Computed values

DD-PBE0 on HSE06 geometries run on ordered Hf0.5Zr0.5O2 (Pc), Ga_Hf–W_Hf center, polar orthorhombic phase, Hf and Zr in alternate (001) planes, charge -1, spin 1, about C1 symmetry, nucleus: Zr with 7 O at 2.02 to 2.31 Å, 3.41 Å from the atom with the most spin (remark: not checked against measurements) finished: quadrupole coupling eQVzz/h of ⁹¹Zr = -25.4 MHz